We ran r2SCAN+rVV10 shifted to the HSE06 gap on monoclinic Sr6Se5S (C2/m) and found that its refractive index at long wavelengths is 2.16, its electronic permittivity is 4.65, its refractive index at 589 nm is 2.26, its birefringence at long wavelengths is 0.000, its birefringence at 589 nm is 0.000 and its Abbe number is 15.
We ran r2SCAN+U shifted to the HSE06 gap on Ca2ZrWO6 (P21/c) and found that its refractive index at long wavelengths is 2.24, its electronic permittivity is 5.01, its refractive index at 589 nm is 2.22, its birefringence at long wavelengths is 0.049, its birefringence at 589 nm is 0.165 and its onset of direct absorption at 1 per μm is 1.62 eV.
We ran r2SCAN+rVV10 shifted to the HSE06 gap on orthorhombic HfTe6Cl6 (Pbcm) and found that its refractive index at long wavelengths is 2.75, its electronic permittivity is 7.58, its refractive index at 589 nm is 3.02, its birefringence at long wavelengths is 0.455, its birefringence at 589 nm is 0.473 and its onset of direct absorption at 1 per μm is 1.93 eV.
We ran r2SCAN shifted to the HSE06 gap on rhombohedral FrBi(SO4)2 (R-3) and found that its refractive index at long wavelengths is 1.70, its electronic permittivity is 2.90, its refractive index at 589 nm is 1.73, its birefringence at long wavelengths is 0.011, its birefringence at 589 nm is 0.012 and its Abbe number is 42.
When trigonal MgScNpO6 (P-31c) is calculated with r2SCAN shifted to the HSE06 gap, the refractive index at long wavelengths is 2.21, the electronic permittivity is 4.87, the refractive index at 589 nm is 2.30, the birefringence at long wavelengths is 0.095, the birefringence at 589 nm is 0.103 and the Abbe number is 15.
When monoclinic C8H5BrN4 (P2_1/c) is calculated with r2SCAN+rVV10 shifted to the HSE06 gap, the refractive index at long wavelengths is 1.88, the electronic permittivity is 3.53, the refractive index at 589 nm is 1.94, the birefringence at long wavelengths is 0.517, the birefringence at 589 nm is 0.591 and the Abbe number is 18.
We ran r2SCAN shifted to the HSE06 gap on trigonal Rb3Lu(AsO4)2 (P-3m1) and found that its refractive index at long wavelengths is 1.68, its electronic permittivity is 2.82, its refractive index at 589 nm is 1.70, its birefringence at long wavelengths is 0.005, its birefringence at 589 nm is 0.005 and its Abbe number is 56.
We ran r2SCAN shifted to the HSE06 gap on triclinic BaCu2SiSeS3 (P1) and found that its refractive index at long wavelengths is 2.35, its electronic permittivity is 5.52, its refractive index at 589 nm is 2.48, its birefringence at long wavelengths is 0.180, its birefringence at 589 nm is 0.222 and its Abbe number is 13.
We ran r2SCAN+U shifted to the HSE06 gap on Ca2MnO3 (P-3m1) and found that its refractive index at long wavelengths is 1.90, its electronic permittivity is 3.60, its refractive index at 589 nm is 1.93, its birefringence at long wavelengths is 0.010, its birefringence at 589 nm is 0.012 and its Abbe number is 38.
We ran r2SCAN+rVV10 shifted to the HSE06 gap on monoclinic C14H18MgO6 (P2_1/c) and found that its refractive index at long wavelengths is 1.71, its electronic permittivity is 2.93, its refractive index at 589 nm is 1.76, its birefringence at long wavelengths is 0.223, its birefringence at 589 nm is 0.269 and its Abbe number is 21.
We ran r2SCAN shifted to the HSE06 gap on monoclinic Na3Tb2TmS6 (C2/m) and found that its refractive index at long wavelengths is 2.22, its electronic permittivity is 4.91, its refractive index at 589 nm is 2.32, its birefringence at long wavelengths is 0.115, its birefringence at 589 nm is 0.143 and its Abbe number is 16.
When tetragonal CaMgSi (calcium magnesium silicide) (P4/nmm) is calculated with r2SCAN shifted to the HSE06 gap, the refractive index at long wavelengths is 3.91, the electronic permittivity is 15.3, the refractive index at 589 nm is 5.42, the birefringence at long wavelengths is 0.185, the birefringence at 589 nm is 0.345 and the onset of direct absorption at 1 per μm is 0.57 eV.
When orthorhombic SrNbO2N (strontium niobium oxynitride) (Ima2) is calculated with r2SCAN shifted to the HSE06 gap, the refractive index at long wavelengths is 2.38, the electronic permittivity is 5.68, the refractive index at 589 nm is 2.51, the birefringence at long wavelengths is 0.228, the birefringence at 589 nm is 0.306 and the onset of direct absorption at 1 per μm is 3.05 eV.
When monoclinic Tl2HgBr2Cl2 (C2/m) is calculated with r2SCAN+rVV10 shifted to the HSE06 gap, the refractive index at long wavelengths is 2.18, the electronic permittivity is 4.76, the refractive index at 589 nm is 2.31, the birefringence at long wavelengths is 0.094, the birefringence at 589 nm is 0.132 and the onset of direct absorption at 1 per μm is 2.81 eV.
We ran r2SCAN shifted to the HSE06 gap on La2Cu2O2SeS (P4mm) and found that its refractive index at long wavelengths is 2.51, its electronic permittivity is 6.31, its refractive index at 589 nm is 2.66, its birefringence at long wavelengths is 0.102, its birefringence at 589 nm is 0.142 and its Abbe number is 12.
We ran r2SCAN shifted to the HSE06 gap on monoclinic K2Li2PaS4 (C2/m) and found that its refractive index at long wavelengths is 2.01, its electronic permittivity is 4.06, its refractive index at 589 nm is 2.09, its birefringence at long wavelengths is 0.090, its birefringence at 589 nm is 0.106 and its onset of direct absorption at 1 per μm is 2.55 eV.
We ran r2SCAN shifted to the HSE06 gap with spin–orbit coupling on K2Pb(CO3)2 (R-3m) and found that its refractive index at long wavelengths is 1.74, its electronic permittivity is 3.03, its refractive index at 589 nm is 1.78, its birefringence at long wavelengths is 0.153, its birefringence at 589 nm is 0.175 and its Abbe number is 26.
When C14H9BrO3S (P21) is calculated with r2SCAN+rVV10 shifted to the HSE06 gap, the refractive index at long wavelengths is 2.01, the electronic permittivity is 4.03, the refractive index at 589 nm is 2.25, the birefringence at long wavelengths is 0.690, the birefringence at 589 nm is 1.148 and the onset of direct absorption at 1 per μm is 2.75 eV.
We ran r2SCAN shifted to the HSE06 gap on rock salt baria and found that its refractive index at long wavelengths is 1.92, its electronic permittivity is 3.68, its refractive index at 589 nm is 1.97, its Abbe number is 26, its onset of direct absorption at 1 per μm is 3.56 eV and its theoretical onset above band gap is 0.24 eV. As measured, it has a refractive index of 1.98 (rock-salt, at 589 nm) and an electronic permittivity of 3.83 (rocksalt).
We ran r2SCAN+rVV10 shifted to the HSE06 gap on C14H12N2O3 (Cc) and found that its refractive index at long wavelengths is 2.00, its electronic permittivity is 4.01, its refractive index at 589 nm is 2.28, its birefringence at long wavelengths is 0.907, its birefringence at 589 nm is 1.411 and its onset of direct absorption at 1 per μm is 2.69 eV.
When tetragonal Na2GeTeS4 (I-4) is calculated with r2SCAN shifted to the HSE06 gap, the refractive index at long wavelengths is 2.56, the electronic permittivity is 6.56, the refractive index at 589 nm is 2.83, the birefringence at long wavelengths is 0.562, the birefringence at 589 nm is 0.774 and the onset of direct absorption at 1 per μm is 2.72 eV.
When SrZrO3 (Imma) is calculated with r2SCAN shifted to the HSE06 gap, the refractive index at long wavelengths is 1.98, the electronic permittivity is 3.93, the refractive index at 589 nm is 2.02, the birefringence at long wavelengths is 0.019, the birefringence at 589 nm is 0.020 and the Abbe number is 38.
We ran r2SCAN+U shifted to the HSE06 gap on monoclinic Co5Mn3O16 (Cm) and found that its refractive index at long wavelengths is 2.91, its electronic permittivity is 8.47, its refractive index at 589 nm is 3.51, its birefringence at long wavelengths is 0.170, its birefringence at 589 nm is 0.383 and its onset of direct absorption at 1 per μm is 2.18 eV.
We ran r2SCAN shifted to the HSE06 gap on orthorhombic LiBr·H2O (Cmcm) and found that its refractive index at long wavelengths is 1.69, its electronic permittivity is 2.85, its refractive index at 589 nm is 1.71, its birefringence at long wavelengths is 0.029, its birefringence at 589 nm is 0.028 and its Abbe number is 42.
We ran r2SCAN+rVV10 shifted to the HSE06 gap on trigonal CsBiSnI6 (P312) and found that its refractive index at long wavelengths is 2.24, its electronic permittivity is 5.03, its refractive index at 589 nm is 2.43, its birefringence at long wavelengths is 0.016, its birefringence at 589 nm is 0.040 and its Abbe number is 7.9.
We ran r2SCAN shifted to the HSE06 gap with spin–orbit coupling on tetragonal RbTl(HF2)2 (I422) and found that its refractive index at long wavelengths is 1.58, its electronic permittivity is 2.50, its refractive index at 589 nm is 1.60, its birefringence at long wavelengths is 0.005, its birefringence at 589 nm is 0.005 and its Abbe number is 40.
When cubic Mg6MnS8 (Fm-3m) is calculated with r2SCAN shifted to the HSE06 gap, the refractive index at long wavelengths is 2.50, the electronic permittivity is 6.25, the refractive index at 589 nm is 3.02, the onset of direct absorption at 1 per μm is 1.81 eV, the theoretical onset above band gap is 0.47 eV and the onset of direct absorption at 10 per μm is 2.05 eV.
When monoclinic Cs2UO2Cl4 (caesium uranyl chloride) (C2/m) is calculated with r2SCAN+rVV10 shifted to the HSE06 gap, the refractive index at long wavelengths is 1.72, the electronic permittivity is 2.97, the refractive index at 589 nm is 1.75, the birefringence at long wavelengths is 0.021, the birefringence at 589 nm is 0.037 and the Abbe number is 34. Experiment gives it a refractive index of 1.674 (at 589 nm, middle principal value).
When triclinic C6H12Cl6N8O2P6 (P-1) is calculated with r2SCAN+rVV10 shifted to the HSE06 gap, the refractive index at long wavelengths is 1.72, the electronic permittivity is 2.95, the refractive index at 589 nm is 1.74, the birefringence at long wavelengths is 0.026, the birefringence at 589 nm is 0.028 and the Abbe number is 52.
When monoclinic BaNp2F8 (C2/m) is calculated with r2SCAN shifted to the HSE06 gap, the refractive index at long wavelengths is 1.62, the electronic permittivity is 2.61, the refractive index at 589 nm is 1.63, the birefringence at long wavelengths is 0.043, the birefringence at 589 nm is 0.049 and the Abbe number is 54.
We ran r2SCAN shifted to the HSE06 gap on rhombohedral Ba7Ge(BO3)6 (R-3) and found that its refractive index at long wavelengths is 1.74, its electronic permittivity is 3.03, its refractive index at 589 nm is 1.76, its birefringence at long wavelengths is 0.003, its birefringence at 589 nm is 0.003 and its Abbe number is 58.
We ran r2SCAN+rVV10 shifted to the HSE06 gap on Rb3NdTb2Se6 (C2/m) and found that its refractive index at long wavelengths is 2.27, its electronic permittivity is 5.16, its refractive index at 589 nm is 2.42, its birefringence at long wavelengths is 0.115, its birefringence at 589 nm is 0.161 and its Abbe number is 11.